Formula; Symmetry; System; Theory; Remark; Highest phonon wavenumber at q = 0 (without LO–TO splitting) [cm⁻¹]
In3Al2P4Bi; R3m; -; PET-MAD-S 1.6 (machine-learned potential); without LO-TO splitting; 422
RbCu2VS4; Ama2; applied [100]–[010] shear of +4.5%; PBEsol; without LO-TO splitting; 484
GaAl3N3As; Cm; -; r²SCAN; without LO-TO splitting; 650
GaIn4As3Bi2; R3m; -; r²SCAN; without LO-TO splitting; 237
Cd2Zn3S2Te3; R3m; at 0.5 GPa; MACE-MPA-0 (machine-learned potential); without LO-TO splitting; 278
ScTe; P63/mmc; -; PET-OMat-S (machine-learned potential); without LO-TO splitting; 211
MgZrCu; P4/nmm; -; EAM (force field); "doubtful: it relaxed to a cell whose proportions differ from the given one's by over 8%; without LO-TO splitting"; 273
RuPdSi2; P4/mmm; -; SG4; without LO-TO splitting; 409